Crystal & Symmetry & Functional & V/N [Å^3/atom] \\
\hline
KCuNiF6 & Ima2 & r2SCAN+U & 14 \\